DFT results

## orthorhombic Y$_2$Ir$_2$Ga (space group Immm), (101) surface
r2SCAN results
WF: 3.12 eV

## tetragonal Pt$_5$ZnSi (space group P4/mmm), (112) surface
r2SCAN results
WF: 5.27 eV

## orthorhombic PdGe$_2$ (space group Pnnm), (010) surface
r2SCAN results
WF: 4.52 eV

## orthorhombic Ir$_3$Zn$_5$ (space group Cmmm), (110) surface
r2SCAN results
WF: 4.02 eV

## monoclinic Ir$_8$As$_{23}$Se (space group Pm), (010) surface
r2SCAN results
WF: 5.16 eV

## Pt6ZnIn (space group Fm-3m), (110) surface
r2SCAN results
WF: 4.82 eV

## hexagonal Y$_4$SnN$_3$ (space group P6$_3$/mmc), (10$\bar{1}$2) surface
r²SCAN+rVV10 results
WF: 2.97 eV

## La3AuO (space group Pnma), (011) surface
r2SCAN results
WF: 2.80 eV